Computed values

α-Al2O3 (R-3c), Ca_{Al}–N_{O} complex, charge -1, spin 1/2, about C1 symmetry, nucleus: O with 3 Al at 1.81 to 1.93 Å and 1 Ca at 2.29 Å, 2.72 Å from the atom with the most spin by DD-PBE0 on HSE06 geometries → ¹⁷O Fermi contact term -4.12 MHz, ¹⁷O dipolar hyperfine coupling T (A∥ = a_iso + 2T) -2.02 MHz, nuclear quadrupole coupling constant of ¹⁷O 3.32 MHz, site spin magnetisation (Voronoi-cell integration) 0.010 electrons
ZB GaAs, Zn_{Ga}–V_{As} complex, charge +1, spin 1/2, about Cs symmetry, nucleus: Ga with 3 As at 2.45 to 2.46 Å, with the most spin by DD-PBE0 on HSE06 geometries (remark: this charge is never the stable one) → site spin magnetisation (Voronoi-cell integration) 0.363 electrons
CdTe (F-43m) with P on 6.25% of the Te sites (9.0×10²⁰ cm⁻³), periodic array of neutral dopants, at the undoped r2SCAN+rVV10 lattice, no spin-orbit coupling by HSE06 on r2SCAN geometries (remark: this method missed its lab check) → calculated doping-induced band gap change between the host-like band edges -0.077 eV
amorphous InGaZnO_x (In/Ga/Zn molar ratio 1/4/1), Ga atom (bonded to 4 O; 3.57 Å from the defect) at an O vacancy (charge 0; the missing O was bonded to 1 In, 1 Ga and 1 Zn; nearest metals Ga at 1.5 Å, In at 1.8 Å, Zn at 2.5 Å, Ga at 3.3 Å and Ga at 3.5 Å) by r²SCAN (remark: not checked against measurements; a learned potential made the glass; with the core hole its sign may differ) → Ga 1s XPS binding energy shift (initial-state approximation) referenced to the mean of all Ga sites in the defect-free film -0.19 eV, initial-state gallium 1s core-electron binding energy minus that of the same atom without the defect -0.04 eV
the transition state of the gas-phase ligand exchange Ni(Me-amd)2 + SiH2Cl2 → Ni(Me-amd)Cl + SiH2ClN(C(CH3)(NCH3))(CH3), singlet path; Me-amd: N,N'-dimethylacetamidinate by ωB97X-D3(BJ) (remark: spin-contaminated) → length of the breaking Ni–N bond 1.99 angstrom, Ni-N Mayer bond order (breaking bond) 0.64, length of the breaking Si–Cl bond 2.62 angstrom, Si-Cl Mayer bond order (breaking bond) 0.42, forming Ni–Cl bond length 2.36 angstrom, Mayer bond order (MBO) of the Ni–Cl bond being formed 0.50
homogeneous gas-phase protolytic reaction between SiCl2(OCH3)2 and CH3OH producing SiCl(OCH3)3 and HCl by transition-state theory with Eckart tunneling on ωB97M-V//ωB97X-D3(BJ) (remark: this method missed its lab check on rates; part of the path wasn't followed, so the barrier may be higher) → log₁₀ of the second-order rate constant (cm³ molecule⁻¹ s⁻¹) in the infinite-pressure limit at 100 °C -23.4, log₁₀ of the second-order rate constant (cm³ molecule⁻¹ s⁻¹) in the infinite-pressure limit at 200 °C -21.6, log₁₀ of the second-order rate constant (cm³ molecule⁻¹ s⁻¹) in the infinite-pressure limit at 300 °C -20.3, log₁₀ of the second-order rate constant (cm³ molecule⁻¹ s⁻¹) in the infinite-pressure limit at 400 °C -19.5
bare (110) surface of rutile GeO2, reaction Ge(HCOO)4* + 4 H* (on O) → Ge vacancy holding 4 H + Ge(HCOO)4(g) at a top Ge atom (originally bonded to 5 O), surface area of 1.43 nm² per cell by r2SCAN+rVV10 (remark: not checked against measurements; a state may be metastable; sensitive to the slab's thickness) → energy to desorb the etch product 2.76 eV
bare GaP (001) slab with a mixed-dimer 2×4 reconstruction, reaction Ga(C2H5)3(g) → Ga(C2H5)2* + C2H5* (dissociative adsorption; Ga(C2H5)2 goes to the P atom and C2H5 to the Ga atom) at the two atoms of one dimer (bare Ga and bare P), A = 2.36 nm² per surface cell by ωB97M-V//r2SCAN+rVV10 (remark: not checked against measurements) → reactant adsorption energy (negative if bound) -1.14 eV, energy change on going from the separated reactants to the product -1.60 eV
interstitial-type C defect near the boundary of non-crystalline Al2O3 on non-crystalline InGaZn4O7, 1.3 Å into the amorphous Al2O3 from interface 2, bonded to 2 O + 1 Zn at charge +2, bonded to 1 Al + 1 In + 2 O at charge 0 by HISS (remark: one site in one model; includes a wider rearrangement of the stack; not converged with the cell's size; its depth differs with its charge; the same calculation in HSE06 missed its lab check) → (+2/0) charge transition level above the VBM of amorphous InGaZn4O7 3.34 eV
bare monoclinic HfO2(001), C atom (bonded to 3 H and C; 2.1 Å above the adsorbate-free surface's top heavy atom; one of 2 alike) of intact adsorbed AlEt3, coverage 0.95 per nm² by r2SCAN+rVV10 (remark: the surface is metastable, as it has a lower form; at best metastable, as a reacted form is lower) → shortest C–H bond length 1.09 angstrom, largest bond length d(C–H) 1.10 angstrom, d(C–C) 1.53 angstrom
Al(CH3)F2(ads) → AlF2(ads) + CH3(ads) on NiAl(100) with Al termination by rev-vdW-DF2 (remark: this method missed its lab check) → energy barrier for the surface reaction from the adsorbed initial state 0.58 eV, energy of the activated complex relative to the reactant in the gas phase -1.94 eV
a bilayer of α-In2Se3-type Al2Se3 (fourfold side down) on α-In2Se3-type Al2Se3 (fourfold side up) in AcBbA AcCbA stacking, sites lettered from the bottom, anions in capitals by DFT-LDA (remark: not checked against measurements) → energy relative to AcBbA BaAcB stacking 52.74 meV per unit cell, van der Waals gap (distance between facing atomic planes) 3.878 angstrom
gas-phase ligand exchange PtH2(MeCp)(CH3) + BH3 → PtH3(MeCp) + BH2CH3 by ωB97M-V//ωB97X-D3(BJ) → quantum tunnelling correction factor at 100 °C from the Eckart model for the highest transition state 1.1, quantum tunnelling correction factor at 200 °C from the Eckart model for the highest transition state 1, quantum tunnelling correction factor at 300 °C from the Eckart model for the highest transition state 1, quantum tunnelling correction factor at 400 °C from the Eckart model for the highest transition state 1
AlH3(N(CH3)3) adsorbed on Al-terminated γ-TiAl(110) precovered with 7.3 Br per nm², in-plane cell area 1.37 nm² by r2SCAN+rVV10//rev-vdW-DF2 (remark: the same calculation in rev-vdW-DF2 missed its lab check on clean surfaces; the surface itself rearranges; the layer rearranges into a lower form than its reference; an adsorbed state may be short-lived; it may split as it lands; the layer has a lower arrangement that the search missed; may include a further rebuilding of the surface; the slab's lower magnetic state isn't used) → E_ads (negative if bound) -2.26 eV, adsorption energy relative to that on the clean surface (positive = destabilized) -0.09 eV
Ge(100)-(2×1) with the dangling bond of every dimer atom saturated by one H, surface Ge atom (bonded to 3 Ge, and to Ga of the adsorbate; 0.1 Å above the adsorbate-free surface's top heavy atom) beside the adsorbed product of the step Ge-H* + GaMe3 → Ge-GaMe2* + CH4, surface coverage 0.78 nm⁻² by r2SCAN on r2SCAN+rVV10 geometries (remark: the product may have lower forms) → ground-state q_Bader(Ge) -0.15 e, q_Bader(Ge) with the core hole (hole charge included) -0.47 e
amorphous InGaZnO_x (In/Ga/Zn molar ratio 1/1/4), 84 O atoms, no defects, quench #5 by r²SCAN (remark: such values missed their lab check; a learned potential made the glass) → absolute oxygen-17 quadrupolar coupling C_Q averaged over all oxygen atoms 3.19 MHz, site-averaged magnitude of the ¹⁷O NMR quadrupolar coupling C_Q (27 sites with 3 metal atoms in the first coordination shell) 4.49 MHz, site-averaged magnitude of the ¹⁷O NMR quadrupolar coupling C_Q (57 sites with 4 metal atoms in the first coordination shell) 2.57 MHz